Computed values

InMgPt2 (Fm-3m) by SevenNet-0 (machine-learned potential) → volume 17.2 Å³/atom
Ti10CdIn (C2/m) by PET-OMAD-S (machine-learned potential) (remark: doubtful: it relaxed to a cell whose proportions differ from the given one's by over 8%) → volume 17.1 Å³/atom